* ordered Ge1.5Si1.5P4 (Pm): PET-OMat-S (machine-learned potential) volume per atom 21.9 Å³/atom